Computed values

[r2SCAN+rVV10] In2PbCl2Br2 (C2/m), +1.2% biaxial strain in the (001) plane: effective mass of electrons = 0.57 mₑ